r²SCAN gives ZrTiB4 in P6/mmm a modulus of rigidity (G) of 250 GPa and a Young's modulus (Y) of 562 GPa.
r²SCAN predicts that calcite-type ScBO₃ in R3̄c has a modulus of rigidity (G) of 86 GPa and a Young's modulus (Y) of 222 GPa.